Calculated properties

1. Al1 Ga3 P3 Sb1 in Amm2, no. 38: PET-MAD-S 1.6 (machine-learned potential) elastic Debye temperature θ<sub>D</sub> 364.5 K